Computed values

We ran r2SCAN+rVV10 on the reaction SiH2Cl2(g) → SiH2Cl* + Cl* (dissociative adsorption) at two top atoms that surface each other across a trough (bare Si and bare Si) on otherwise H-covered Si(110) (1.25 nm² cell) and found that its change in activation energy on including ZPE, with the adsorbed state as the initial state is -0.01 eV, its ΔZPE of the transition state relative to the separated reactants is 0.00 eV, its ZPE(adsorbed state before reaction) − ZPE(separated reactants) is 0.01 eV and its change in the product's energy relative to the separated reactants on including ZPE is 0.04 eV.

When the etch step (*O)3SiF + COF2(g) → (*O)2SiF2 + *OCOF (COF2 breaking the Si-O back bond) on amorphous SiO2 with 4.1 OH per nm² (at the Si that starts bonded to F at 1.58, O at 1.60, O at 1.61 and O at 1.63 Å, whose 1.63 Å bond breaks, 1.45 nm² cell) is calculated with r2SCAN+rVV10 (remark: one patch of a glass that a learned potential made; one site of one small amorphous model; the reference surface relaxed to a lower form; the surface is metastable, as it has a lower form), the ΔE<sub>ZPE</sub>, adsorbed reactant to TS is -0.02 eV, the ZPE(TS) − ZPE(separated reactants) is 0.00 eV, the ΔE<sub>ZPE</sub> of adsorption into the pre-reaction state is 0.02 eV and the zero-point term in the energy of reaction, referenced to the separated reactants is 0.02 eV.